Calculated properties

[LDA] monoclinic YHSe₂ (P2₁/m), sheet, 2 layers: electron affinity (EA) = 4.45 eV
[r2SCAN] hexagonal strontium indium nitride (SrIn₂N₂) (P6₃/mmc), (11-20) facet, 3.5 Å film: electron affinity (EA) = 2.14 eV
[PBEsol] ZrS₂Br₂, sheet: electron affinity (EA) = 4.59 eV
[r2SCAN+rVV10] Cr2Se2ClI (Pmm2), sheet, 2 layers (remark: doubtful): electron affinity (EA) = 6.41 eV